B2GP-PLYP-D3(BJ)//ωB97X-D3(BJ) predicts that gaseous HONO (name: nitrous acid) has a vertical ionization energy of 11.64 eV, an adiabatic ionization energy of 10.77 eV and an adiabatic electron affinity of 0.40 eV.